DFT-r2SCAN predicts that H trapped at a vacancy of Al in RuAl (Pm-3m) (H next to 1 Ru and 1 Al, one Ru atom moved from its own site to a site of Al) has a shortest H-Ru interatomic distance of 1.65 Å, a shortest H-Al interatomic distance of 2.14 Å and a distance from H to the nearest ideal Ru lattice site (vacant) of 1.29 Å.